Calculated properties

compound; symmetry; case; method; calculated Eg [eV]
Cr3Co intermetallic; No. 223; +1.6% axial strain along [001] at fixed cross-section; GGA-PBEsol; 0.00